Formula	Theory	Remark	Result
amorphous Al₂O₃ with a crystalline Ru₃Re metal gate, interfacial oxygen 2 nm⁻²	r2SCAN with HSE06 band edges	a learned potential made the glass; doubtful	hole Schottky barrier 3.561 eV
Mo3Zn on amorphous ZrO2	r2SCAN with HSE06 band edges	a learned potential made the glass; doubtful	hole Schottky barrier 3.91 eV
Zr3Tl on amorphous SiO2	r2SCAN with HSE06 band edges	a learned potential made the glass; doubtful	hole Schottky barrier 5.311 eV
amorphous SiO₂ with a LaPt metal gate	r2SCAN with HSE06 band edges	a learned potential made the glass; doubtful	hole Schottky barrier 6.21 eV
amorphous ZrO₂ with a crystalline NbPd metal gate	r2SCAN with HSE06 band edges	a learned potential made the glass; doubtful	hole Schottky barrier 3.821 eV
amorphous ZrO₂ with a crystalline Ti₃WN₄ metal gate	r2SCAN with HSE06 band edges	a learned potential made the glass; doubtful	hole Schottky barrier 4.325 eV
GaN covered by amorphous Si₂Sm₂O₇	r2SCAN with hybrid band edges	a learned potential made the glass; 4f levels left out	valence-band offset (GaN minus Si₂Sm₂O₇) 1.217 eV
amorphous Al₂O₃ with a Pd₃Pt metal gate	r2SCAN with HSE06 band edges	a learned potential made the glass; doubtful	hole Schottky barrier 3.25 eV